DFT results

compound, space group, case, method, remark, surface energy σ [J/m^2]
rhombohedral ZnSiN2 (zinc silicon nitride), #160, "(11-20) facet, 9.1 Å slab", DFT-LDA, -, 1.4
orthorhombic SnCu2Ag(100) slab, #31, 8.9 Å slab, r2SCAN meta-GGA, doubtful: it includes the strain energy of another functional's geometry, 0.8
SrIn2, P63/mmc, "(10-11) surface, 7.6 Å film", DFT (PBEsol), -, 0.9
tetragonal Cu2Ni2Co(110) slab, #139, 3.5 Å slab, EAM (force field), -, 1.8
CaIn2P2, P63/mmc, "(11-20) surface, 4.0 Å film", PW91, doubtful: it includes the strain energy of another functional's geometry, 0.6
CoAg, P-6m2, "(11-20) surface, 6.8 Å film", RPBE, doubtful: it includes the strain energy of another functional's geometry, 0.7
Fe2N, Pbcn, "(001) surface, 7.1 Å film", DFT (PBE), -, 1.6
cubic FeCo3(111) slab, #221, 4.0 Å slab, EAM (force field), -, 1.8
HfPtS2Se2, Imm2, "(110) surface, 5.3 Å film", RPBE, doubtful: it includes the strain energy of another functional's geometry, 0.4
rhombohedral Al2CTe(11-20) slab, #160, 7.3 Å slab, PET-OMAD-S (machine-learned potential), -, 0.5
trigonal CuNaCl2(11-20) slab, #156, 8.1 Å slab, PET-OMAD-S+D3(BJ) (machine-learned potential), -, 0.2
half-Heusler NiScSb(110) slab, -, 14.9 Å slab, PBEsol+U, doubtful: it includes the strain energy of another functional's geometry, 1.6